[r2SCAN+rVV10] α-cristobalite SiO2(101) surface with 4.9 Si-CH3 groups per nm², surface O atom (bonded to 2 Si, and to Al of the adsorbate; 1.5 Å below the adsorbate-free surface's top heavy atom) beside intact adsorbed AlMe2Cl, adsorbed at an areal density of 0.61/nm²: bond distance R(O–Si) = 1.69 Å, bond length between surface O and adsorbate Al = 2.08 Å